## Hf0.5Zr0.5O2:(La,Mo) in the polar Pca2₁ phase, on 12.5% and 6.25% of cation sites respectively, zero external stress, one Hf13Zr13La4Mo2O64 SQS supercell, one domain, index 1 for the long axis and 3 for the polar axis, pointing along P relative to fluorite
DFT (LDA) results
remark: not checked against measurements
piezoelectric coefficient e33: -1.78 C m⁻²
piezoelectric coefficient e31: -0.83 C m⁻²
piezoelectric coefficient e32: -0.60 C m⁻²
piezoelectric coefficient e15: 0.00 C m⁻²
piezoelectric coefficient e24: 1.22 C m⁻²

## Pca2_1 Hf0.5Zr0.5O2:(La,Y) with 6.25% La and 6.25% Y on the cation sublattice and 3.12% charge-compensating V_O on the O sublattice, zero external stress, one Hf14Zr14La2Y2O62 SQS supercell, one domain, index 1 for the long axis and 3 for the polar axis, pointing along P relative to fluorite
hybrid DFT (HSE06) results
remark: not checked against measurements
piezoelectric coefficient e33: -0.72 C m⁻²
piezoelectric coefficient e31: -0.77 C m⁻²
piezoelectric coefficient e32: -0.92 C m⁻²
piezoelectric coefficient e15: 0.05 C m⁻²
piezoelectric coefficient e24: 0.62 C m⁻²